Simulation summary

When monoclinic BiCu3Se4 (Cm, No. 8) is calculated with HSE, the theoretical density is 6.73 g/cm^3 and the decomposition energy (negative if stable) is 28 meV/atom.